Computed values

Compound & Symmetry & Method & Remark & Energy of mixing from KBa2BiO and KBa2SbO in the P4/mmm structure [meV/atom] \\
\hline
K3Ba6BiSb2O3 & C2/m, monoclinic & LDA & doubtful: it includes the strain energy of another functional's geometry & -0.110 \\
K3Ba6Bi2SbO3 & C2/m, monoclinic & r2SCANh & doubtful: it includes the strain energy of another functional's geometry & 0.282 \\